Calculated properties

compound & symmetry & case & functional & remark & surface energy [J/m²] & observed \\
\hline
CuNiCoRu & I-4m2 & (100) facet, film thickness 5.3 Å & r2SCAN & doubtful: it includes the strain energy of another functional's geometry & 2.62 & - \\
ReRu & R-3m & (10-10) surface, 4.7 Å film & vdW-DF-C09 & doubtful: it includes the strain energy of another functional's geometry & 3.66 & - \\
insizwaite (Bi2Pt) & - & (001) facet, film thickness 13.4 Å & r2SCAN & doubtful: it includes the strain energy of another functional's geometry & 0.66 & - \\
LiNaSb2Se4 & Cm & (010) facet, film thickness 11.5 Å & PET-OMat-S (machine-learned potential) & - & 0.08 & - \\
Mn2LaSi2 & I4/mmm & (101) facet, film thickness 7.5 Å & PET-OMat-S (machine-learned potential) & - & 1.53 & - \\
MoN & I4/mmm & (101) facet, film thickness 8.3 Å & LDA & doubtful: it includes the strain energy of another functional's geometry & 2.41 & - \\
arsenopyrite (FeAsS) & - & (010) facet, film thickness 11.2 Å & LDA & doubtful: it includes the strain energy of another functional's geometry & 1.72 & - \\
ε-SnCu3 & Pmmn & (100) facet, film thickness 8.5 Å & PBE & doubtful: it includes the strain energy of another functional's geometry & 0.76 & - \\
Cu5W & P6322 & (10-10) facet, film thickness 7.7 Å & MACE-MPA-0 (machine-learned potential) & - & 2.05 & - \\
Na3VO4 & I-42m & (100) surface, 5.0 Å film & LDA & doubtful: it includes the strain energy of another functional's geometry & 0.81 & - \\
In3Ag2Au3Pd4 & Imm2 & (010) facet, film thickness 6.3 Å & r2SCAN & doubtful: it includes the strain energy of another functional's geometry & 1.12 & - \\
fcc Cu & - & (110) facet, film thickness 5.0 Å & EAM (force field) & - & 1.47 & Cu (Fm-3m): mean surface energy 1.67 J/m² (solid-vapour, used for boundary data at 1065 C) \\
PtTiSi2 & Pmn21 & (100) facet, film thickness 8.0 Å & PBE & doubtful: it includes the strain energy of another functional's geometry & 1.02 & - \\
ZnHgMg2Se4 & Cm & (010) facet, film thickness 8.4 Å & SevenNet-l3i5+D3(BJ) (machine-learned potential) & - & 0.48 & - \\
CoPtNi & P4/nmm & (100) surface, 5.3 Å film & SevenNet-0 (machine-learned potential) & - & 1.63 & - \\
zinc blende AlP & F-43m & (110) facet, film thickness 3.9 Å & PBE & - & 0.71 & - \\
TiB & Pnma & (001) surface, 4.5 Å film & LDA & - & 3.47 & - \\
CuGaS2 & P3m1 & (11-20) surface, 3.7 Å film & LDA & doubtful: it includes the strain energy of another functional's geometry & 0.44 & - \\
FeCl2 & P42/mnm & (100) facet, film thickness 8.9 Å & PBE & not the ground state & 0.01 & - \\
Sc2O3 & R-3c & (0001) facet, film thickness 9.4 Å & vdW-DF2 & doubtful: it includes the strain energy of another functional's geometry & 1.73 & - \\
δ′-Ti2N & I41/amd & (110) surface, 4.4 Å film & PBE & doubtful: it includes the strain energy of another functional's geometry & 2.71 & - \\
Cu3Co & R-3m & (11-20) facet, film thickness 5.0 Å & PBEsol & - & 2.14 & - \\
ZnMgO2 & R-3m & (11-20) facet, film thickness 7.6 Å & rigid-ion Morse (force field) & - & 1.98 & - \\
CuCoHf2Ge2 & R3m & (11-20) facet, film thickness 8.2 Å & PBE & doubtful: it includes the strain energy of another functional's geometry & 2.04 & - \\